Computed values

* monoclinic Ir2 Ni1 Se4 (C2/m, No. 12), ε_[001] = -2.4%, uniaxial: DFT-r2SCAN density of electronic states g(E) within roughly 0.2 eV on either side of the Fermi level 0.677 states/eV per atom
* trigonal C1 Mo2 N3 Ta2 (P3m1, No. 156), [0001] axis strained by +1%, remaining dimensions unchanged: DFT-r2SCAN density of electronic states g(E) within roughly 0.2 eV on either side of the Fermi level 0.315 states/eV per atom, strain energy 2.466 meV atom⁻¹, uniaxial stress σ (positive in tension) 7.740 GPa